Relaxed structures from a DFT study of Al on Si's site next to interstitial C in SiC (P63mc)

They can include metastable forms and reference structures, such as a clean host or a free molecule. Learned potentials proposed many of the starting structures, and made any amorphous part.

A periodic cell (AlC201Si199, charge -1), relaxed in HSE06:
401
Lattice="15.3638 0 0 -7.6819 13.3055 0 0 0 20.1123" pbc="T T T"
Si -0.001 0.001 -0.001
Si 3.072 0 -0.001
Si 1.536 2.662 0
Si 0.001 5.323 0
Si 3.073 5.323 0
Si -1.535 7.983 0
Si 1.537 7.983 0
Si 4.609 7.983 0
Si -6.146 10.645 -0.001
Si -3.072 10.644 0
Si 0.001 10.643 0
Si 3.073 10.643 0
Si 6.144 10.644 0
C 0 0 1.883
C 3.072 0 1.883
C -1.533 2.662 1.879
C 1.537 2.662 1.884
C 4.607 2.662 1.879
C 7.681 2.66 1.877
C 10.756 2.66 1.879
C -3.071 5.323 1.881
C 0.001 5.323 1.885
C 3.073 5.322 1.885
C 6.143 5.323 1.879
C 9.219 5.324 1.877
C -4.607 7.985 1.878
C -1.535 7.983 1.885
C 1.537 7.983 1.886
C 4.609 7.983 1.885
C 7.68 7.985 1.879
C -6.146 10.645 1.883
C -3.073 10.644 1.883
C 0 10.643 1.885
C 3.073 10.643 1.885
C 6.145 10.643 1.884
C -1.537 13.302 1.878
C 1.536 13.303 1.881
C 4.609 13.302 1.879
Si 0.001 1.774 2.513
Si 3.073 1.774 2.513
Si 6.142 1.771 2.504
Si 9.218 1.773 2.509
Si 12.296 1.771 2.505
Si -1.537 4.435 2.515
Si 1.537 4.435 2.516
Si 4.61 4.435 2.514
Si 7.681 4.436 2.504
Si 10.756 4.435 2.509
Si -3.073 7.097 2.513
Si 0 7.096 2.516
Si 3.073 7.096 2.516
Si 6.146 7.095 2.514
Si 9.219 7.101 2.504
Si -4.609 9.758 2.512
Si -1.536 9.757 2.515
Si 1.536 9.757 2.516
Si 4.609 9.757 2.516
Si 7.682 9.757 2.513
Si -6.146 12.419 2.513
Si -3.073 12.418 2.512
Si -0.001 12.418 2.513
Si 3.072 12.419 2.515
Si 6.146 12.417 2.513
C 0.004 1.773 4.401
C 3.072 1.773 4.402
C 6.137 1.767 4.384
C 9.218 1.774 4.393
C 12.304 1.766 4.385
C -1.538 4.436 4.405
C 1.537 4.435 4.406
C 4.61 4.434 4.406
C 7.678 4.437 4.385
C 10.755 4.435 4.393
C -3.073 7.099 4.401
C 0 7.096 4.407
C 3.074 7.095 4.407
C 6.147 7.096 4.406
C 9.22 7.107 4.384
C -4.61 9.76 4.4
C -1.537 9.758 4.404
C 1.536 9.757 4.407
C 4.609 9.757 4.406
C 7.682 9.758 4.402
C -6.146 12.419 4.403
C -3.075 12.418 4.4
C -0.003 12.417 4.401
C 3.071 12.419 4.405
C 6.148 12.415 4.401
Si 0 0 5.026
Si 3.072 -0.001 5.025
Si 6.143 0 5.026
Si 9.214 0.004 5.029
Si -1.533 2.659 5.027
Si 1.538 2.66 5.027
Si 4.611 2.656 5.025
Si 7.669 2.66 5.002
Si 10.772 2.651 5.005
Si -0.002 5.321 5.03
Si 3.075 5.32 5.029
Si 6.151 5.319 5.028
Si 9.213 5.334 5.002
Si 12.285 5.324 5.029
Si -4.61 7.986 5.026
Si -1.538 7.984 5.028
Si 1.537 7.983 5.029
Si 4.612 7.982 5.029
Si 7.687 7.984 5.025
Si -6.145 10.645 5.025
Si -3.075 10.646 5.024
Si -0.002 10.646 5.028
Si 3.073 10.646 5.03
Si 6.147 10.644 5.027
Si 4.612 13.303 5.027
C 0 0 6.911
C 3.07 -0.001 6.91
C 9.209 -0.001 6.91
C 10.812 2.628 6.863
C -1.525 2.661 6.905
C 1.541 2.66 6.911
C 4.609 2.656 6.911
C 7.662 2.666 6.858
C -3.077 5.331 6.91
C 0.001 5.323 6.915
C 3.076 5.32 6.915
C 6.147 5.321 6.918
C 9.204 5.336 6.858
C -4.609 7.986 6.908
C -1.536 7.986 6.913
C 1.539 7.982 6.914
C 4.612 7.981 6.915
C 7.686 7.986 6.911
C -6.146 10.647 6.91
C -3.076 10.646 6.907
C -0.002 10.643 6.913
C 3.073 10.643 6.915
C 6.149 10.641 6.911
C -1.539 13.303 6.908
C 4.615 13.295 6.905
Si 1.535 0.887 7.54
Si 4.61 0.881 7.539
Si 10.749 0.875 7.546
Si 13.823 0.89 7.539
Si 0.004 3.545 7.542
Si 3.077 3.543 7.54
Si 6.158 3.537 7.528
Si 9.293 3.505 7.451
Si 12.299 3.559 7.546
Si -1.539 6.211 7.545
Si 1.539 6.207 7.542
Si 4.616 6.205 7.543
Si 7.698 6.204 7.528
Si -3.074 8.874 7.54
Si 0.001 8.87 7.542
Si 3.076 8.869 7.542
Si 6.152 8.869 7.54
Si 9.224 8.873 7.539
Si -4.61 11.532 7.54
Si -1.541 11.531 7.54
Si 1.533 11.532 7.545
Si 4.614 11.529 7.542
Si 7.681 11.533 7.54
Si 7.682 0.901 7.552
Si 10.743 6.202 7.552
C 8.982 2.911 9.199
C 9.652 4.071 9.199
C 7.598 0.743 9.446
C 10.761 0.754 9.401
C 1.531 0.887 9.434
C 4.594 0.873 9.436
C 13.823 0.889 9.434
C 0.034 3.55 9.434
C 3.077 3.544 9.433
C 6.134 3.522 9.433
C 12.409 3.609 9.401
C -1.509 6.232 9.435
C 1.553 6.206 9.434
C 4.631 6.196 9.435
C 7.699 6.232 9.433
C 10.837 6.354 9.446
C -3.047 8.906 9.433
C 0.011 8.864 9.434
C 3.083 8.857 9.434
C 6.151 8.869 9.433
C 9.223 8.891 9.436
C -4.613 11.534 9.435
C -1.554 11.491 9.433
C 1.53 11.496 9.435
C 4.625 11.501 9.434
C 7.679 11.536 9.434
Si -1.508 2.677 10.049
Si -3.046 5.346 10.045
Si 1.529 13.27 10.045
Si 4.61 13.273 10.049
Si 15.355 0.005 10.053
Si 7.522 2.464 10.123
Si 4.594 2.649 10.054
Al 10.895 2.58 10.066
Si 1.546 2.661 10.055
Si 0.012 5.324 10.051
Si 3.086 5.317 10.053
Si 6.175 5.305 10.053
Si 9.309 5.56 10.123
Si -1.525 7.993 10.054
Si 1.545 7.978 10.053
Si 4.62 7.974 10.053
Si 7.685 8.002 10.054
Si -4.571 8.063 10.065
Si -3.077 10.646 10.058
Si -0.003 10.63 10.053
Si 3.077 10.632 10.051
Si 6.151 10.637 10.055
Si -6.151 10.657 10.056
Si -1.586 13.232 10.065
Si -4.622 13.304 10.056
C 3.066 -0.001 11.947
C 15.36 0.002 11.943
C -1.536 2.663 11.944
C 1.537 2.66 11.944
C 4.605 2.654 11.946
C -3.068 5.33 11.943
C 0.004 5.323 11.941
C 3.079 5.319 11.941
C 6.153 5.318 11.94
C -1.534 7.987 11.943
C 1.54 7.981 11.941
C 4.615 7.98 11.941
C 7.686 7.99 11.946
C -3.077 10.647 11.949
C -0.003 10.64 11.943
C 3.074 10.64 11.941
C 6.146 10.645 11.944
C -6.148 10.65 11.947
C 1.532 13.298 11.943
C 4.608 13.304 11.944
C 7.663 2.638 11.977
C 10.745 2.667 12.02
C 9.229 5.35 11.977
C -4.605 8.005 11.956
C -1.553 13.291 11.956
Si -0.005 1.777 12.571
Si 3.067 1.772 12.574
Si 6.127 1.757 12.597
Si 9.226 1.767 12.58
Si 12.282 1.779 12.581
Si -1.537 4.437 12.567
Si 1.538 4.435 12.568
Si 4.613 4.431 12.568
Si 7.687 4.432 12.562
Si 10.764 4.432 12.58
Si -3.071 7.101 12.571
Si 0.001 7.096 12.568
Si 3.077 7.094 12.568
Si 6.152 7.095 12.568
Si 9.224 7.12 12.597
Si -4.611 9.769 12.583
Si -1.538 9.758 12.573
Si 1.537 9.756 12.568
Si 4.61 9.756 12.568
Si 7.681 9.763 12.574
Si -6.153 12.422 12.573
Si -3.083 12.414 12.583
Si -0.003 12.414 12.571
Si 3.071 12.418 12.567
Si 6.141 12.421 12.571
C 0 1.775 14.465
C 3.07 1.773 14.467
C 6.136 1.767 14.48
C 9.211 1.767 14.476
C 12.298 1.77 14.476
C -1.536 4.437 14.464
C 1.538 4.435 14.462
C 4.612 4.433 14.462
C 7.687 4.432 14.46
C 10.757 4.445 14.476
C -3.072 7.101 14.466
C 0.001 7.097 14.462
C 3.074 7.095 14.461
C 6.149 7.095 14.462
C 9.219 7.108 14.48
C -4.611 9.764 14.473
C -1.538 9.758 14.466
C 1.536 9.756 14.462
C 4.61 9.756 14.462
C 7.681 9.76 14.467
C -6.149 12.42 14.466
C -3.079 12.417 14.473
C -0.004 12.416 14.466
C 3.072 12.417 14.464
C 6.145 12.418 14.465
Si 3.069 0 15.088
Si 12.291 -0.001 15.086
Si 15.361 0.002 15.085
Si -1.536 2.662 15.086
Si 1.535 2.661 15.084
Si 4.605 2.66 15.089
Si 7.681 2.657 15.086
Si 10.754 2.661 15.08
Si -3.072 5.325 15.087
Si 0 5.322 15.082
Si 3.074 5.321 15.081
Si 6.15 5.32 15.081
Si 9.221 5.325 15.086
Si -4.606 7.989 15.091
Si -1.536 7.984 15.084
Si 1.537 7.983 15.082
Si 4.611 7.982 15.081
Si 7.681 7.988 15.089
Si -6.148 10.648 15.088
Si -3.074 10.645 15.09
Si -0.001 10.643 15.084
Si 3.073 10.644 15.082
Si 6.144 10.646 15.084
Si -1.54 13.3 15.091
Si 1.534 13.303 15.087
C -0.001 0.001 16.971
C 3.071 0 16.973
C -1.535 2.663 16.972
C 1.536 2.662 16.97
C 4.607 2.662 16.973
C 7.68 2.661 16.972
C 10.754 2.661 16.97
C -3.07 5.324 16.973
C 0.001 5.323 16.969
C 3.073 5.322 16.968
C 6.146 5.322 16.968
C 9.217 5.324 16.972
C -4.608 7.985 16.975
C -1.535 7.984 16.971
C 1.537 7.983 16.969
C 4.609 7.983 16.968
C 7.68 7.985 16.974
C -6.147 10.646 16.973
C -3.073 10.644 16.975
C 0 10.643 16.971
C 3.073 10.643 16.969
C 6.144 10.645 16.97
C -1.537 13.303 16.975
C 1.536 13.302 16.973
C 4.608 13.304 16.972
Si 1.534 0.888 17.6
Si 4.608 0.887 17.6
Si 7.682 0.886 17.599
Si 10.754 0.887 17.598
Si 13.826 0.888 17.599
Si 0 3.549 17.599
Si 3.071 3.549 17.599
Si 6.145 3.548 17.599
Si 9.218 3.548 17.597
Si 12.291 3.549 17.598
Si -1.535 6.21 17.6
Si 1.537 6.209 17.598
Si 4.609 6.209 17.596
Si 7.681 6.21 17.599
Si 10.756 6.209 17.599
Si -3.071 8.87 17.601
Si 0.001 8.87 17.599
Si 3.073 8.87 17.598
Si 6.144 8.871 17.599
Si 9.218 8.871 17.6
Si -4.61 11.532 17.601
Si -1.535 11.529 17.601
Si 1.537 11.53 17.6
Si 4.608 11.531 17.599
Si 7.68 11.532 17.6
C 1.536 0.888 19.49
C 4.608 0.887 19.49
C 7.682 0.886 19.488
C 10.754 0.886 19.488
C 13.827 0.887 19.49
C 0.001 3.55 19.489
C 3.071 3.549 19.489
C 6.144 3.549 19.488
C 9.218 3.548 19.487
C 12.292 3.549 19.488
C -1.535 6.21 19.49
C 1.537 6.209 19.49
C 4.608 6.21 19.488
C 7.681 6.21 19.488
C 10.756 6.21 19.488
C -3.071 8.87 19.49
C 0.001 8.869 19.49
C 3.073 8.87 19.49
C 6.144 8.871 19.489
C 9.218 8.871 19.49
C -4.609 11.531 19.491
C -1.536 11.529 19.49
C 1.537 11.529 19.49
C 4.608 11.53 19.489
C 7.681 11.532 19.49
Si 9.218 -0.001 20.11
Si -1.536 2.662 20.109
Si 4.608 2.662 20.109
Si 7.682 2.661 20.108
Si 10.755 2.661 20.109
Si -3.072 5.323 20.11
Si 6.144 5.323 20.109
Si 9.219 5.322 20.108
Si -4.608 7.984 20.109
Si 7.68 7.984 20.109
Si -1.536 13.304 20.109
Si 4.608 13.304 20.109

A periodic cell (AlC201Si199, charge +1), relaxed in DD-r2SCAN (15.1% exact exchange):
401
Lattice="15.3472 0 0 -7.6736 13.291 0 0 0 20.0951" pbc="T T T"
C 0.001 0.003 1.881
C 3.058 0.015 1.853
C 6.157 0.018 1.853
C 9.214 0.004 1.877
C 12.282 0.003 1.882
C -1.533 2.66 1.883
C 1.535 2.662 1.882
C 4.605 2.664 1.876
C 7.682 2.667 1.874
C 10.747 2.661 1.882
C -3.066 5.316 1.881
C 0.003 5.315 1.882
C 3.072 5.318 1.881
C 6.142 5.32 1.882
C 9.213 5.321 1.883
C -4.6 7.971 1.871
C -1.527 7.958 1.853
C 1.54 7.973 1.876
C 4.609 7.976 1.882
C 7.678 7.978 1.884
C -6.14 10.639 1.871
C -3.058 10.64 1.881
C 0.024 10.64 1.853
C 3.081 10.636 1.874
C 6.145 10.636 1.883
Si -1.487 9.724 2.43
Si -3.066 12.459 2.43
Si 0.001 1.775 2.51
Si 3.07 1.782 2.504
Si 6.147 1.791 2.495
Si 9.212 1.776 2.507
Si 12.28 1.774 2.51
Si -1.532 4.43 2.51
Si 1.538 4.433 2.509
Si 4.607 4.435 2.508
Si 7.678 4.437 2.507
Si 10.746 4.431 2.509
Si -3.064 7.087 2.498
Si 0.008 7.085 2.504
Si 3.075 7.089 2.508
Si 6.142 7.091 2.51
Si 9.211 7.09 2.508
Si -4.62 9.738 2.465
Si 1.555 9.745 2.495
Si 4.612 9.748 2.507
Si 7.676 9.749 2.508
Si -6.138 12.411 2.498
Si 0.008 12.41 2.495
Si 3.074 12.407 2.507
Si 6.141 12.408 2.509
C -1.465 9.715 4.304
C -3.062 12.482 4.304
C 0.002 1.774 4.402
C 3.071 1.775 4.402
C 6.147 1.799 4.377
C 9.21 1.776 4.398
C 12.28 1.774 4.402
C -1.532 4.431 4.402
C 1.538 4.432 4.401
C 4.606 4.436 4.399
C 7.68 4.443 4.397
C 10.746 4.433 4.402
C -3.063 7.09 4.396
C 0.003 7.089 4.402
C 3.075 7.088 4.399
C 6.146 7.093 4.402
C 9.221 7.101 4.405
C 1.562 9.741 4.377
C 4.618 9.746 4.397
C -4.589 9.756 4.368
C 7.69 9.752 4.405
C -6.135 12.41 4.396
C 0.002 12.406 4.39
C 3.073 12.406 4.398
C 6.143 12.407 4.402
Si -2.999 10.674 4.587
Si -0.002 0.005 5.021
Si 3.066 0.005 5.007
Si 6.155 0.04 5
Si 9.212 0.002 5.018
Si 12.279 0.001 5.022
Si -1.535 2.659 5.022
Si 1.535 2.663 5.02
Si 4.608 2.666 5.02
Si 7.68 2.673 5.015
Si 10.744 2.659 5.022
Si -3.067 5.313 5.021
Si 0.004 5.315 5.02
Si 3.073 5.319 5.022
Si 6.142 5.321 5.021
Si 9.213 5.321 5.02
Si -4.587 7.976 5.015
Si -1.533 7.97 5.007
Si 1.544 7.975 5.02
Si 4.609 7.975 5.021
Si 7.679 7.978 5.024
Si -6.129 10.647 5.015
Si 0.042 10.628 5
Si 3.085 10.632 5.015
Si 6.145 10.635 5.02
C -2.722 10.834 6.367
C 12.276 -0.001 6.907
C 15.344 0 6.91
C 6.135 0.116 6.859
C -1.536 2.658 6.908
C 1.533 2.663 6.906
C 4.592 2.671 6.906
C 7.681 2.684 6.901
C 10.741 2.658 6.907
C 0.003 5.313 6.906
C 3.069 5.316 6.907
C 6.136 5.319 6.906
C 9.201 5.313 6.906
C 12.276 5.314 6.91
C 10.721 7.948 6.915
C -1.544 7.98 6.913
C 1.539 7.958 6.906
C 4.604 7.971 6.906
C 7.67 7.973 6.911
C 0.098 10.572 6.859
C 3.095 10.627 6.901
C 6.132 10.629 6.906
C 9.174 10.627 6.915
C -4.605 13.281 6.913
C 1.531 13.289 6.904
C -3.402 10.441 7.325
Si 1.521 0.905 7.541
Si 4.61 0.905 7.542
Si 7.674 0.922 7.522
Si 10.739 0.884 7.535
Si 13.805 0.888 7.538
Si -0.003 3.543 7.539
Si 6.135 3.549 7.535
Si 9.208 3.546 7.537
Si 12.276 3.537 7.538
Si 3.068 3.552 7.538
Si -1.525 6.182 7.541
Si 1.54 6.197 7.538
Si 4.602 6.202 7.536
Si 7.667 6.199 7.54
Si 10.724 6.166 7.544
Si 0.019 8.857 7.542
Si 3.071 8.856 7.535
Si 6.132 8.857 7.54
Si 1.566 11.502 7.522
Si 4.605 11.518 7.537
Si 7.632 11.521 7.544
Si 9.188 8.849 7.56
Al -1.304 11.653 7.609
Si -3.098 8.624 7.686
Si -4.824 11.613 7.686
C 1.527 0.89 9.432
C 4.595 0.884 9.436
C 7.66 0.879 9.42
C 10.736 0.882 9.424
C 13.806 0.884 9.427
C -0.004 3.542 9.428
C 3.065 3.544 9.428
C 6.134 3.543 9.426
C 9.201 3.538 9.427
C 12.273 3.54 9.427
C -1.536 6.194 9.432
C 1.532 6.199 9.428
C 4.6 6.201 9.427
C 7.669 6.2 9.429
C 10.733 6.191 9.434
C -0.006 8.854 9.436
C 3.065 8.858 9.426
C 6.134 8.859 9.429
C 9.205 8.859 9.446
C 1.521 11.511 9.42
C 4.595 11.517 9.427
C 7.658 11.516 9.434
C -3.075 8.811 9.516
C -4.651 11.54 9.516
C -1.559 11.505 9.521
Si 7.665 2.652 10.049
Si 10.737 2.653 10.049
Si 3.059 10.629 10.049
Si 1.525 13.286 10.042
Si 4.596 13.289 10.049
Si 3.058 0.03 10.092
Si 15.337 0.002 10.055
Si 1.53 2.663 10.053
Si 4.6 2.66 10.053
Si 13.808 2.656 10.051
Si 0.002 5.31 10.053
Si 3.067 5.315 10.051
Si 6.132 5.313 10.05
Si 9.197 5.305 10.056
Si 12.274 5.307 10.055
Si 10.716 7.947 10.097
Si -1.515 7.95 10.092
Si 1.534 7.97 10.053
Si 4.598 7.971 10.05
Si 7.661 7.968 10.059
Si -3.08 10.627 10.093
Si -0.01 10.624 10.074
Si 6.123 10.629 10.056
Si 9.171 10.624 10.097
Si -1.548 13.287 10.074
C 1.531 2.658 11.935
C 4.6 2.659 11.936
C 7.668 2.655 11.932
C 10.738 2.655 11.931
C 13.808 2.656 11.933
C -0.003 5.314 11.935
C 3.066 5.315 11.934
C 6.134 5.314 11.933
C 9.202 5.312 11.937
C 12.273 5.313 11.936
C 1.533 7.971 11.936
C 4.6 7.972 11.933
C 7.666 7.971 11.94
C 3.063 10.63 11.932
C 6.131 10.63 11.937
C 1.528 13.287 11.928
C 4.599 13.289 11.931
C 7.668 13.289 11.936
C 3.063 0.008 11.959
C 6.132 0.004 11.951
C -1.532 7.966 11.959
C 10.729 7.964 11.962
C -3.087 10.623 11.962
C 0 10.625 11.951
C 9.192 10.627 11.962
Si -0.004 1.772 12.564
Si 3.066 1.78 12.575
Si 6.134 1.774 12.57
Si 9.203 1.769 12.559
Si 12.273 1.77 12.561
Si -1.537 4.427 12.564
Si 1.533 4.429 12.564
Si 4.6 4.43 12.564
Si 7.667 4.426 12.563
Si 10.737 4.425 12.564
Si -3.073 7.081 12.576
Si 0.005 7.082 12.575
Si 3.067 7.086 12.564
Si 6.131 7.084 12.565
Si 9.195 7.079 12.578
Si -4.617 9.739 12.587
Si -1.537 9.743 12.578
Si 1.534 9.742 12.57
Si 4.597 9.744 12.563
Si 7.658 9.74 12.578
Si -6.148 12.406 12.576
Si -3.074 12.405 12.578
Si -0.004 12.403 12.567
Si 3.063 12.403 12.559
Si 6.132 12.403 12.564
C 9.205 1.771 14.448
C 12.275 1.771 14.45
C 3.067 12.403 14.448
C -0.002 1.772 14.452
C 3.067 1.775 14.459
C 6.136 1.774 14.456
C -1.537 4.429 14.452
C 1.533 4.43 14.451
C 4.602 4.431 14.452
C 7.67 4.429 14.451
C 10.74 4.429 14.451
C -3.073 7.085 14.46
C 0.001 7.086 14.459
C 3.068 7.087 14.452
C 6.135 7.087 14.453
C 9.201 7.085 14.461
C -4.611 9.743 14.467
C -1.538 9.745 14.461
C 1.535 9.744 14.456
C 4.601 9.745 14.451
C 7.666 9.743 14.461
C -6.143 12.404 14.46
C -3.073 12.404 14.461
C -0.002 12.404 14.454
C 6.135 12.403 14.451
Si 3.066 0.002 15.076
Si 6.138 0.001 15.073
Si 9.207 0 15.069
Si 12.274 -0.001 15.07
Si 15.342 0 15.074
Si 1.532 2.66 15.074
Si 4.603 2.661 15.075
Si 7.672 2.658 15.072
Si 10.74 2.656 15.07
Si 13.81 2.657 15.072
Si -0.001 5.313 15.074
Si 3.068 5.316 15.072
Si 6.136 5.315 15.073
Si 9.204 5.312 15.075
Si 12.275 5.312 15.074
Si -1.535 7.971 15.076
Si 1.536 7.972 15.075
Si 4.602 7.973 15.073
Si 7.667 7.971 15.079
Si 10.738 7.97 15.079
Si -3.073 10.631 15.078
Si 0 10.632 15.073
Si 3.068 10.632 15.072
Si 6.133 10.632 15.075
Si 9.201 10.631 15.079
C 3.067 0.002 16.957
C 6.14 0.002 16.955
C 9.21 0.002 16.951
C 12.277 0 16.954
C 15.344 0.001 16.955
C -1.536 2.658 16.955
C 1.533 2.66 16.955
C 4.604 2.661 16.956
C 7.674 2.66 16.954
C 10.743 2.658 16.954
C 0 5.314 16.955
C 3.069 5.317 16.955
C 6.139 5.317 16.956
C 9.207 5.316 16.957
C 12.277 5.314 16.955
C -1.535 7.973 16.957
C 1.537 7.973 16.956
C 4.604 7.975 16.956
C 7.672 7.974 16.96
C 10.742 7.973 16.96
C -3.07 10.633 16.957
C 0.002 10.633 16.955
C 3.071 10.633 16.954
C 6.137 10.633 16.957
C 9.206 10.633 16.96
Si 1.53 0.889 17.578
Si 4.604 0.889 17.578
Si 7.678 0.889 17.576
Si 10.744 0.887 17.581
Si 13.811 0.887 17.582
Si -0.001 3.544 17.583
Si 3.068 3.546 17.582
Si 6.14 3.546 17.582
Si 9.21 3.544 17.582
Si 12.277 3.543 17.582
Si -1.535 6.198 17.578
Si 1.535 6.201 17.582
Si 4.604 6.203 17.583
Si 7.673 6.202 17.585
Si 10.743 6.2 17.582
Si -3.069 8.86 17.579
Si 0.003 8.86 17.578
Si 3.071 8.861 17.582
Si 6.138 8.861 17.585
Si 9.206 8.86 17.583
Si -4.605 11.52 17.579
Si -1.533 11.52 17.577
Si 1.539 11.521 17.576
Si 4.605 11.52 17.582
Si 7.671 11.521 17.582
C 1.53 0.891 19.465
C 4.606 0.89 19.465
C 7.682 0.892 19.463
C 10.747 0.889 19.471
C 13.813 0.888 19.473
C 0 3.545 19.473
C 3.069 3.546 19.471
C 6.141 3.547 19.472
C 9.213 3.547 19.471
C 12.279 3.544 19.473
C -1.533 6.196 19.465
C 1.536 6.202 19.471
C 4.606 6.204 19.473
C 7.676 6.204 19.475
C 10.746 6.201 19.471
C -3.067 8.861 19.469
C 0.004 8.861 19.465
C 3.072 8.862 19.472
C 6.141 8.862 19.475
C 9.21 8.862 19.472
C -4.603 11.522 19.469
C -1.53 11.522 19.466
C 1.544 11.524 19.463
C 4.609 11.522 19.471
C 7.673 11.522 19.471
Si -0.001 0.004 20.089
Si 3.064 0.01 20.07
Si 6.149 0.01 20.07
Si 9.214 0.004 20.087
Si 12.28 0.002 20.092
Si -1.534 2.659 20.093
Si 1.535 2.661 20.09
Si 4.605 2.663 20.087
Si 7.679 2.663 20.087
Si 10.746 2.66 20.092
Si -3.067 5.314 20.089
Si 0.002 5.315 20.09
Si 3.071 5.318 20.092
Si 6.14 5.318 20.092
Si 9.211 5.318 20.092
Si -4.603 7.972 20.081
Si -1.53 7.965 20.07
Si 1.538 7.973 20.087
Si 4.606 7.975 20.092
Si 7.675 7.976 20.093
Si -6.141 10.636 20.081
Si -3.065 10.636 20.075
Si 0.013 10.638 20.07
Si 3.076 10.635 20.087
Si 6.141 10.635 20.092
